DFT results

crystal & space group & system & method & remark & surface energy [J/m²] & experimental value \\
\hline
NiFe & P4/mmm & (110) surface, 3.4 Å film & EAM (force field) & - & 1.7 & - \\
CrNb$_2$CN$_2$(010) surface & Imm2, no. 44 & 8.6 Å thick film & SevenNet-0 (machine-learned potential) & - & 0.8 & - \\
HgZn$_2$Te$_3$(11$\bar{2}$0) surface & P3m1, no. 156 & 8.8 Å thick film & LDA & doubtful: it includes the strain energy of another functional's geometry & 0.3 & - \\
IrCo$_2$Al(010) surface & Immm, no. 71 & 8.2 Å thick film & PET-OMat-S (machine-learned potential) & - & 1.9 & - \\
L10 NiCu & P4/mmm & (110) surface, 3.5 Å film & r2SCAN & doubtful: it includes the strain energy of another functional's geometry & 2.2 & - \\
In$_2$NAs(11$\bar{2}$0) surface & R3m, no. 160 & 5.8 Å thick film & PBEsol & - & 0.6 & - \\
Ga5P2As3 & Imm2 & (100) surface, 7.9 Å film & PBEsol & - & 0.8 & - \\
SbPbAsO$_6$(11$\bar{2}$0) surface & P312, no. 149 & 10.4 Å thick film & PBEsol & doubtful: it includes the strain energy of another functional's geometry & 0.9 & - \\
orthorhombic tridymite (SiO2) & C2221 & (110) surface, 13.1 Å film & r2SCAN+rVV10 & doubtful: it includes the strain energy of another functional's geometry & 2.0 & SiO2 (amorphous): mean surface energy 0.27 J/m² (surface enthalpy) \\
CdZnSe2 & Cm & (010) surface, 4.1 Å film & PBEsol & - & 0.3 & - \\
anticotunnite Na$_2$S(010) surface & - & 10.8 Å thick film & LDA & doubtful: it includes the strain energy of another functional's geometry & 0.6 & - \\
ordered Hg$_{0.5}$Zn$_{0.5}$Te(11$\bar{2}$0) surface & P3m1, no. 156 & 6.8 Å thick film & PBE & - & 0.1 & - \\
LaTeF(100) surface & P4/nmm, no. 129 & 10.6 Å thick film & LDA & doubtful: it includes the strain energy of another functional's geometry & 0.8 & - \\
Pt$_2$Si(010) surface & Pnma, no. 62 & 5.5 Å thick film & PBEsol & - & 1.8 & - \\
anti-Ruddlesden–Popper Ca$_4$As$_2$O(100) surface & - & 11.2 Å thick film & PBEsol & - & 1.0 & - \\
rock-salt PbSe(001) surface & - & 9.2 Å thick film & PW91 & doubtful: it includes the strain energy of another functional's geometry & 0.2 & - \\